Simulation summary

Compound & System & Functional & Remark & Result \\
\hline
an adlayer of CH3CH(CH2)CH3 on Al-terminated θ-CuAl2(001) & 1.46 nm² cell & rev-vdW-DF2 & not checked against measurements; the surface itself rearranges & adsorbate formation energy averaged over the layer, 3.4 nm⁻², with chemical potentials set by CH$_{4}$(g) and H$_{2}$(g) 1.89 eV; adsorbate formation energy averaged over the layer, 4.1 nm⁻², with chemical potentials set by CH$_{4}$(g) and H$_{2}$(g) 1.88 eV; adsorbate formation energy averaged over the layer, 4.8 nm⁻², with chemical potentials set by CH$_{4}$(g) and H$_{2}$(g) 2.09 eV; adsorbate formation energy averaged over the layer, 5.5 nm⁻², with chemical potentials set by CH$_{4}$(g) and H$_{2}$(g) 2.33 eV \\
Si$_{3}$Ge in the P-4m2 structure with 1.04% substitution of Si by In (3.8×10²⁰ cm⁻³) & ordered alloy, periodic array of neutral dopants, site beside 2 Si and 2 Ge, at the undoped r2SCAN lattice, site symmetry mm2, no spin-orbit coupling & TASK on r2SCAN geometries & the same calculation in HSE06 missed its lab check; another form is close in energy, and other methods may prefer it & conductivity effective mass along c for the undoped host with rigid bands at the same hole concentration 0.293 m_0; optical effective mass perpendicular to the c axis of the undoped host in the rigid-band approximation at the same hole concentration 0.296 m_0 \\